Computed values

Q: What does r2SCAN+rVV10 give for ordered In0.5Al0.5As (space group R3m)?
A: The specific heat at constant volume at 298 K is 0.314 J g⁻¹ K⁻¹.

Task: estimate the r2SCAN+rVV10 result for Cd2ZnSe2S (space group Cmc21).
Answer: specific heat at constant volume at 298 K 0.294 J g⁻¹ K⁻¹

Task: estimate the r2SCAN+rVV10 result for BaAgAuGeSe4 (space group C2).
Answer: specific heat at constant volume at 298 K 0.231 J g⁻¹ K⁻¹

Q: What does r2SCAN+rVV10 give for La2Cl5 (lanthanum chloride) (space group P2_1/m)?
A: The specific heat at constant volume at 298 K is 0.365 J g⁻¹ K⁻¹.

Q: What does DFT-r2SCAN give for Ag2FeSiS4 (space group Pc)?
A: The specific heat at constant volume at 298 K is 0.414 J g⁻¹ K⁻¹.

Task: estimate the r2SCAN+rVV10 result for CrPS4 (space group C2/m).
Answer: specific heat at constant volume at 298 K 0.594 J g⁻¹ K⁻¹

Q: What does DFT-r2SCAN give for Sr3ZnPdO6 (space group R-3c)?
A: The specific heat at constant volume at 298 K is 0.430 J g⁻¹ K⁻¹.

Q: What does DFT-r2SCAN give for HgBeS2 (mercury beryllium sulfide) (space group I-42d)?
A: The specific heat at constant volume at 298 K is 0.308 J g⁻¹ K⁻¹.

Task: estimate the DFT-r2SCAN result for TmMoO4Cl (space group C2/m).
Answer: specific heat at constant volume at 298 K 0.376 J g⁻¹ K⁻¹

Q: What does DFT-r2SCAN give for YF3 (yttrium fluoride) (space group P6_3/m)?
A: The specific heat at constant volume at 298 K is 0.581 J g⁻¹ K⁻¹.

Q: What does DFT-r2SCAN give for TlSb4F13 (space group I-4)?
A: The specific heat at constant volume at 298 K is 0.419 J g⁻¹ K⁻¹.

Task: estimate the DFT-r2SCAN result for LiSr2Be(B2O5)(BO3) (space group P2_1/c).
Answer: specific heat at constant volume at 298 K 0.655 J g⁻¹ K⁻¹